{"compound": "MgCu2O4", "space_group": "R3m", "method": "r2SCAN", "shear modulus μ [GPa]": 55.5, "Young modulus [GPa]": 150, "Poisson coefficient": 0.35, "mass density [g/cm3]": 5.07, "bulk modulus under hydrostatic loading [GPa]": 170, "universal elastic anisotropy index": 0.79}
{"compound": "Ba5CaTe6", "space_group": "C2/m", "method": "r2SCAN+rVV10", "shear modulus μ [GPa]": 19.3, "Young modulus [GPa]": 48.5, "Poisson coefficient": 0.26, "mass density [g/cm3]": 5.00, "bulk modulus under hydrostatic loading [GPa]": 33.4, "universal elastic anisotropy index": 1.4}
{"compound": "YHfPt4Ga2", "space_group": "P-6m2", "method": "r2SCAN", "shear modulus μ [GPa]": 55.5, "Young modulus [GPa]": 150, "Poisson coefficient": 0.35, "mass density [g/cm3]": 13.8, "bulk modulus under hydrostatic loading [GPa]": 161, "universal elastic anisotropy index": 0.14}
{"compound": "Ir2LaP2", "space_group": "P4/nmm", "method": "r2SCAN", "shear modulus μ [GPa]": 91.1, "Young modulus [GPa]": 235, "Poisson coefficient": 0.29, "mass density [g/cm3]": 11.4, "bulk modulus under hydrostatic loading [GPa]": 185, "universal elastic anisotropy index": 0.08}